Calculated properties

1. (101) surface of α-cristobalite SiO2 with a single-silanol density of 4.9 nm⁻², O atom (in C6H16HfN2O; bonded to Hf; accepting 2 H bonds from O) of the adsorbed product of the step O-Hf(NEtMe)3* + O → O-HfO(NEtMe)2* + NEtMe (earlier: Hf(NEtMe)4 binds at O-H and loses NEtMe as HNEtMe), at a coverage of 0.61/nm²: PBEsol ΔSCF on r2SCAN+rVV10 geometries (remark: not checked against measurements; the product may have lower forms) EB(O 1s) − EB(O 1s of O bonded to 2 H in gas-phase H2O) -4.80 eV
2. hydroxylated monoclinic HfO2(-111), with 2.3 terminal OH and 2.3 bridging OH per nm², O atom (in C6H14O3V; bonded to V) of the adsorbed product of the step O-H* + VO(OiPr)3 → O-VO(OiPr)2* + iPrOH, coverage 0.76 per nm²: HSE06 ΔSCF on r2SCAN+rVV10 geometries (remark: not checked against measurements; the product may have lower forms) core-level O 1s binding-energy shift (relative to O bonded to V in gaseous VO(OiPr)3) -0.79 eV